First-principles data

According to DFT-PBEsol, orthorhombic Cs$_{2}$PdSe$_{2}$ (Immm) (remark: without LO-TO splitting) has a highest zone-center phonon frequency of 233 cm-1.
At the DFT-PBEsol level, orthorhombic Hf$_{2}$MoN$_{3}$ (Immm) shows a bulk modulus of 300 GPa.
At the rMS-RPBEl level, tetragonal Ga$_{2}$PtSiSr (I4mm) shows a density of states within about 0.2 eV of the Fermi level of 0.394 states/eV per atom.
At the r2SCAN0 level, NaInSe2 (R3m) shows a calculated smallest direct gap of 2.931 eV.